{"formula": "(112)-oriented tetragonal Mn3Co4Ge surface", "sg": "I4/mmm, No. 139", "xc": "DFT-r2SCAN", "surface energy σ [J/m²]": 2.17}
{"formula": "(321)-oriented cubic La4Sn3 surface", "sg": "I-43d, No. 220", "xc": "DFT-r2SCAN", "surface energy σ [J/m²]": 0.93}
{"formula": "(10-1)-oriented monoclinic KMoOCl5 surface", "sg": "C2/m, No. 12", "xc": "r2SCAN+rVV10", "surface energy σ [J/m²]": 0.11}
{"formula": "(001)-oriented triclinic ordered In2Zr0.5Ti0.5Se5 surface", "sg": "P1, No. 1", "xc": "r2SCAN+rVV10", "remark": "may be polar", "surface energy σ [J/m²]": 0.40}
{"formula": "(103)-oriented tetragonal Zn2SiSe4 surface", "sg": "I-4, No. 82", "xc": "r2SCAN+rVV10", "remark": "may be polar", "surface energy σ [J/m²]": 0.68}
{"formula": "(201)-oriented tetragonal Re2BeB2 surface", "sg": "P4/mbm, No. 127", "xc": "DFT-r2SCAN", "surface energy σ [J/m²]": 2.70}
{"formula": "(001)-oriented tetragonal Ni4O5 surface", "sg": "I4/m, No. 87", "xc": "DFT-r2SCAN", "surface energy σ [J/m²]": 1.05}
{"formula": "(11-20)-oriented rhombohedral CsTaBr6 surface", "sg": "R-3, No. 148", "xc": "r2SCAN+rVV10", "surface energy σ [J/m²]": 0.14}
{"formula": "(0001)-oriented rhombohedral LaBiO3 surface", "sg": "R-3, No. 148", "xc": "DFT-r2SCAN", "surface energy σ [J/m²]": 0.21}
{"formula": "Rb2SnTe4", "sg": "P21/m", "case": "(001) surface", "xc": "r2SCAN+rVV10", "surface energy σ [J/m²]": 0.15}
{"formula": "(210)-oriented tetragonal Mo5Si3 surface", "xc": "DFT-r2SCAN", "surface energy σ [J/m²]": 2.61}
{"formula": "(001)-oriented monoclinic Sr2Si5N8 surface", "sg": "Cc, No. 9", "xc": "DFT-r2SCAN", "remark": "may be polar", "surface energy σ [J/m²]": 2.07}
{"formula": "(100)-oriented cubic PrOs2 surface", "sg": "Fd-3m, No. 227", "xc": "DFT-r2SCAN", "surface energy σ [J/m²]": 1.76}
{"formula": "(010)-oriented orthorhombic Sc4GaO surface", "sg": "Cmcm, No. 63", "xc": "DFT-r2SCAN", "remark": "perhaps lowered by a distortion", "surface energy σ [J/m²]": 1.53}
{"formula": "(001)-oriented orthorhombic Zr3NbN2 surface", "sg": "Amm2, No. 38", "xc": "DFT-PBEsol", "surface energy σ [J/m²]": 2.35}
{"formula": "LiGaSi5As6", "sg": "P31m", "case": "(0001) surface", "xc": "DFT-r2SCAN", "remark": "may be polar", "surface energy σ [J/m²]": 0.23}
{"formula": "(210)-oriented cubic Nb12Ge3Sb surface", "sg": "Fm-3, No. 202", "xc": "DFT-r2SCAN", "surface energy σ [J/m²]": 2.09}
{"formula": "(100)-oriented zircon-type HfSiO4 surface", "xc": "DFT-r2SCAN", "surface energy σ [J/m²]": 1.16}
{"formula": "(101)-oriented tetragonal La2GeS surface", "sg": "I41/amd, No. 141", "xc": "DFT-r2SCAN", "surface energy σ [J/m²]": 0.87}
{"formula": "(110)-oriented tetragonal NbV3O10 surface", "sg": "I4/mmm, No. 139", "xc": "r2SCAN+rVV10", "surface energy σ [J/m²]": 0.62}
{"formula": "PbSbPS", "sg": "R3m", "case": "(10-14) surface", "xc": "DFT-r2SCAN", "surface energy σ [J/m²]": 0.28}
{"formula": "(102)-oriented monoclinic Ca2MgZn4ON4 surface", "sg": "P21/m, No. 11", "xc": "DFT-r2SCAN", "surface energy σ [J/m²]": 1.10}
{"formula": "Mg2CdGa2Sb2Se3", "sg": "Imm2", "case": "(152) surface", "xc": "DFT-r2SCAN", "surface energy σ [J/m²]": 0.49}
{"formula": "(332)-oriented cubic Ag3Ge2Si3P6 surface", "sg": "I-43m, No. 217", "xc": "DFT-r2SCAN", "remark": "may be polar", "surface energy σ [J/m²]": 1.06}